Computed values

With r2SCAN+rVV10, we obtain for Sc2Ag3Sb3 [Amm2] a density of 7.15 g/cm³, a signed distance to the hull of all other phases (positive above) of 22 meV per atom, a cohesive energy of 3.83 eV/atom and an electronic DOS g(EF) of 0.23 per eV per atom. Calculations on CuMgOF2 [P2/m] with r²SCAN yield a density of 4.44 g/cm³ and a cohesive energy of 4.56 eV/atom. Calculations on Ga3AlO3 [P-3] with r²SCAN yield a density of 5.11 g/cm³, a signed distance to the hull of all other phases (positive above) of 364 meV per atom, a cohesive energy of 4.52 eV/atom and an electronic DOS g(EF) of 0.11 per eV per atom. Calculations on Nb3N [Pnma] with r²SCAN yield a density of 8.04 g/cm³, a signed distance to the hull of all other phases (positive above) of 76 meV per atom, a cohesive energy of 6.73 eV/atom and an electronic DOS g(EF) of 0.30 per eV per atom. Calculations on Pt2CuIn [I4/mmm] with r²SCAN yield a density of 15.31 g/cm³, a cohesive energy of 4.85 eV/atom and an electronic DOS g(EF) of 0.267 per eV per atom. Calculations on Cd2AlSbSe2 [R3m] with r2SCAN+rVV10 yield a density of 5.15 g/cm³, a signed distance to the hull of all other phases (positive above) of 8 meV per atom and a cohesive energy of 3.01 eV/atom. With r²SCAN, we obtain for LiGdHfO4 [P21/m] a density of 7.38 g/cm³, a signed distance to the hull of all other phases (positive above) of 41 meV per atom and a cohesive energy of 6.74 eV/atom. With r2SCAN+rVV10, we obtain for CuPt-ordered Ga2SbAs [R3m] a density of 5.48 g/cm³, a signed distance to the hull of all other phases (positive above) of 40 meV per atom and a cohesive energy of 3.26 eV/atom.